compound  space group  functional  bulk modulus B$_{0}$ [GPa]
Ti3Sn2O8  R32  DFT-r2SCAN  33
Gd$_{3}$Mg$_{2}$Si$_{3}$O$_{11}$N  I$\bar{4}$  DFT-r2SCAN  165
Ti$_{4}$Sb$_{2}$Se$_{3}$S$_{8}$  P$\bar{1}$  r²SCAN+rVV10  27
K$_{2}$MgO$_{2}$  Ibam  DFT-r2SCAN  50
Zr$_{2}$Ti$_{2}$WC$_{5}$  C2/m  DFT-r2SCAN  270
cubic perovskite SrNbO$_{3}$  Pm$\bar{3}$m  DFT-r2SCAN  190
barium indate  Pbam  r²SCAN+U  100
V$_{5}$Ni$_{2}$Si  Pmm2  DFT-r2SCAN  214